Simulation summary

formula; space group; system; functional; remark; result
gas-phase dissociative ionization e⁻ + CrCpF → CrF⁺ + Cp + 2 e⁻; -; -; B2GP-PLYP-D3(BJ)//ωB97X-D3(BJ); not checked against measurements; thermochemical threshold energy at 0 K 11.21 eV
Mg atom dissolved interstitially in amorphous SiOCN with 11% H content; -; midgap Fermi level; DFT-r2SCAN; "not checked against measurements; the glass is a bond-switching model; no lower charge was tried"; most stable charge state 0.00 e
cristobalite-like germanium diselenide; I4̄2d; Pd at an interstitial site (Pdᵢ); r²SCAN+rVV10; -; "distance from the Pd atom to its nearest neighbour, Se (charge +2) 2.46 Å; distance from the Pd atom to its nearest neighbour, Se (charge +1) 2.49 Å; distance from the Pd atom to its nearest neighbour, Se (charge 0) 2.38 Å"
3C-silicon carbide; F4̄3m; substitutional Au impurity at the Si site (Au_Si), total magnetization (μB): 2 for q = +1, 3 for q = 0; HISS; such values missed their lab check; "relaxation energy (charge +1, from the geometry of charge 0) 0.24 eV; Huang Rhys factor (charge +1, from the geometry of charge 0) 3.5; effective phonon energy (charge +1, along the +1/0 configuration coordinate) 58 meV; relaxation energy (charge 0, from the geometry of charge +1) 0.26 eV; Huang Rhys factor (charge 0, from the geometry of charge +1) 3.5; effective phonon energy (charge 0, along the +1/0 configuration coordinate) 62 meV"
Mn-decorated Σ9 (221)[11̄0] symmetric tilt grain boundary in fcc Rh; -; substitutional at Rh site, 1.15 solute atoms/nm²; PBEsol + Landauer transport; "the same calculation in r2SCAN missed its lab check on pure metals' clean boundaries; what a magnetic solute adds depends strongly on the functional; may not be converged"; "specific resistance added to the clean boundary's 0.030 fΩ m²; specific resistance 0.437 fΩ m²; mean electron reflection probability 49.5 %; Landauer conductance per area 1.133 ×10¹⁵ S/m²"
diamond-cubic germanium; -; Ti at an interstitial site (Tiᵢ), at the measured lattice, charge +2, spin 1, about C3v symmetry, nucleus: Ti with 10 Ge at 2.57 to 2.93 Å, part of the defect and with the most spin; DD-PBE0 on HSE06 geometries; not checked against measurements; quadrupole coupling eQVzz/h of ⁴⁷Ti 13.6 MHz
zircon-type hafnium silicate; -; La–Ti complex (La_Hf–Ti_Hf), charge +1, spin 1, about C1 symmetry, nucleus: Hf with 8 O at 2.04 to 2.29 Å, 8.56 Å from the atom with the most spin; DD-PBE0 on HSE06 geometries; the isotropic part lacks core polarization; "isotropic ¹⁷⁷Hf hyperfine coupling a -9.22 MHz; axial ¹⁷⁷Hf hyperfine coupling b (A∥ = a + 2b) -0.31 MHz"
polar orthorhombic (Pca21) HfO2 with La on 3.12% of the cation sites and H on 1.56% of the anion sites; -; stress-free, one quasi-random Hf31LaO63H cell, uniform polarization reversal with oxygen crossing the cation planes, through Pbcm; r²SCAN+rVV10; -; "mean travel of the anions relative to the cations 0.699 Å; effective charge of an anion over its travel -2.01 e"
one Ta atom on free-standing monolayer 1T-SnS2 with two S vacancies, one in each face and as close as they can be; -; -; RPBE on r²SCAN+rVV10 geometries; the same calculation in r2SCAN+rVV10 missed its lab check; energy relative to an adatom on the pristine sheet (at the transition state for passing through) 0.29 eV
wurtzite zinc oxide; -; Cu–Na complex (Cu_Zn–Na_Zn), Cs geometry, charge q = 0; RPBE at r²SCAN's lattice; -; mean distance from Na to 4 O neighbours (for the defect's Na) 2.172 Å
gas-phase reaction SiCl₄ + CH₃CH₂OH → SiCl₃OCH₂CH₃ + HCl; -; -; PW6B95-D3(BJ)//ωB97X-D3(BJ); -; reaction enthalpy at 298 K -29.8 kJ/mol
Si (silicon); Fd3̄m; Co dopant on the Si lattice site at the Shockley partial with 30° between its line and Burgers vector, Burgers vector 1/6⟨112⟩, line along ⟨110⟩, glide plane (111), core structure: glide set, with its core atoms paired along the line, one defect per 15.4 Å of line; DFT-r2SCAN; not checked against measurements; "transition level above the bulk valence band (0/-1, at the core) 0.38 eV; transition level above the bulk valence band (+1/0, in the bulk) 0.19 eV; transition level above the bulk valence band (0/-1, in the bulk) 0.49 eV"
aqueous oxidation of the Si-Si bond of SiH(OH)-SiH2 in the ring SiH(OH)(SiH2)5 (a cluster model of amorphous silicon) by HO2⁻; -; 3 additional explicit water molecules, 1 M etchant, stepwise oxidation; ωB97M-V/SMD//B3LYP-D4; this method missed its lab check; "electronic energy of the reactant complex relative to the separated reactants -75.7 kJ/mol; electronic energy of the first transition state relative to the separated reactants (Si-O forms) -45.0 kJ/mol; electronic energy of the intermediate relative to the separated reactants (adduct) -69.7 kJ/mol; electronic energy of the second transition state relative to the separated reactants (Si-O forms, Si-Si breaks, O-O breaks and H transfer) -48.8 kJ/mol; electronic energy of the product complex relative to the separated reactants -591.9 kJ/mol"
the product complex of the gas-phase protolysis ScH2Br + H2 → ScH3 + HBr; -; singlet; ωB97X-D3(BJ); -; "Sc-Br distance (bond that the reaction breaks) 2.79 Å; Sc-Br Mayer bond order (bond that the reaction breaks) 0.30; H-H distance (bond that the reaction breaks) 3.79 Å; H-H Mayer bond order (bond that the reaction breaks) 0.00; Sc-H distance (bond that the reaction forms) 1.83 Å; Sc-H Mayer bond order (bond that the reaction forms) 0.95"
aqueous cleavage of the Si-Si bond of SiH(OH)-Si on an edge of a ten-atom silicon cage capped with H, as on a (100) face (a cluster model of silicon), by HF₂⁻ with NH₄⁺; -; 1 M pre-complexed etchant, +3 explicit H2O, associative route; ωB97M-V/C-PCM//B3LYP-D4; "this method missed its lab check; the change with temperature is unreliable"; log10 of the Eyring rate per bond in s⁻¹ (80 °C, 1 mol/L of preassociated etchant) 1.6
amorphous oxide of Ga and Zn in the atomic ratio 1:2; -; "O atom (bonded to 1 Ga and 2 Zn; 3.58 Å from the defect) at an O vacancy holding two H (charge +2; as one H on metal and a hydroxyl; the missing O was bonded to 4 Zn; nearest metals Zn at 1.8 Å, Zn at 1.9 Å, Zn at 2.1 Å, Zn at 2.4 Å and Zn at 3.4 Å)"; DFT-r2SCAN; "not checked against measurements; a learned potential made the glass; without the cell's charged background, about 0.2 eV higher per unit of positive charge; with the core hole its sign may differ"; "initial-state O 1s binding-energy shift (relative to its element's mean in the defect-free film) 0.13 eV; initial-state O 1s binding-energy shift (relative to the same atom without the defect) 0.22 eV"